Simulation summary

With r²SCAN+rVV10, we obtain for KPbInBr6 (P-31c, No. 163) an electron effective mass of 2.80 m_e. Calculations on NaAcSe2 (I41/amd) with r²SCAN+rVV10 yield an electron effective mass of 0.66 m_e. Calculations on TlCuPaSe3 (Cmcm) with r²SCAN+rVV10 yield an electron effective mass of 4.70 m_e. Calculations on Ba3Hf2MoO9 (C2/m, No. 12) with r²SCAN+U yield an electron effective mass of 0.85 m_e. With DFT-r2SCAN, we obtain for CsSmO2 (P63/mmc, No. 194) an electron effective mass of 0.50 m_e. With r²SCAN+U+rVV10, we obtain for TlCdFeCl5 (C2/c) an electron effective mass of 43.00 m_e. Calculations on C13H10FNO (P-1) with r²SCAN+rVV10 yield an electron effective mass of 7.70 m_e. With DFT-r2SCAN, we obtain for LaTeO4Cl (C2/m, No. 12) an electron effective mass of 1.60 m_e. With r²SCAN+U, we obtain for K2Mn(CO3)2 (R-3m, No. 166) an electron effective mass of 1.10 m_e. With r²SCAN+U, we obtain for Mn2CrNpO8 (Cmm2, No. 35) an electron effective mass of 24.00 m_e. Calculations on SrH2 (P63/mmc) with DFT-r2SCAN yield an electron effective mass of 0.45 m_e. With r²SCAN+rVV10, we obtain for RbGeBr2F (P21/m) an electron effective mass of 0.69 m_e. With DFT-r2SCAN, we obtain for LuYO2(O2) (Cm) an electron effective mass of 3.50 m_e. Calculations on HfTiO4 (P21212) with DFT-r2SCAN yield an electron effective mass of 5.60 m_e. Calculations on Mg3MnO4 (Pmmm, No. 47) with r²SCAN+U yield an electron effective mass of 0.36 m_e. With r²SCAN+rVV10, we obtain for K4Na2BiP (P-6m2, No. 187) an electron effective mass of 0.14 m_e. With DFT-r2SCAN, we obtain for CaVSeO6 (P-31c, No. 163) an electron effective mass of 6.40 m_e. With r²SCAN+rVV10, we obtain for BaSbTe2F (P4/nmm) an electron effective mass of 0.14 m_e. With DFT-r2SCAN, we obtain for Ag9Ge2O8(NO3) (P1, No. 1) an electron effective mass of 0.52 m_e. With r²SCAN+rVV10, we obtain for Zr2I5Cl (Amm2, No. 38) an electron effective mass of 1.20 m_e. With r²SCAN+rVV10, we obtain for FrSeH (I4/m, No. 87) an electron effective mass of 0.26 m_e. With DFT-r2SCAN, we obtain for Cs2Rb5Au3O2 (I4/mmm, No. 139) an electron effective mass of 0.58 m_e. With DFT-r2SCAN, we obtain for Hf2CoIrSb2 (Pm, No. 6) an electron effective mass of 2.00 m_e. Calculations on Ra2BiScO6 (Fm-3m, No. 225) with DFT-r2SCAN yield an electron effective mass of 0.55 m_e.